According to r2SCAN+D3(BJ), the In2IrO6 (001) surface [Pnnm] (8.7 Å film) has a near-Fermi-level density of states (DOS, window half-width ≈ 0.2 eV) of 0.495 states/eV per atom.